First-principles data

Formula & Case & Theory & Remark & Core-level Hf 4f7/2 binding energy (from the vacuum level of the adsorbate-free surface, calibrated to one measured line) [eV] \\
\hline
F/a-HfO2 at 6.7 F atoms nm⁻² & surface Hf atom (bonded to 5 O and F, and to O of the adsorbate; 3.3 Å below the adsorbate-free surface's top heavy atom) beside intact adsorbed acetylacetone (enol), θ = 0.84 nm⁻² & HSE06 ΔSCF on r²SCAN+rVV10 geometries & its lab check passed, but had no case like this; one small patch, and a learned potential made the glass; the surface is metastable, as it has a lower form; its calibration, in a metal, may not carry over; less sure for a transition metal in a compound & 22.60 \\